Calculated properties

| crystal | space group | case | theory | min. optical phonon freq. at Γ (imag. as negative) [1/cm] |
|---|---|---|---|---|
| SrAg₄Sb₂ | No. 166 | +3% axial strain along [112̄0] at fixed cross-section | PBEsol | 32.86 |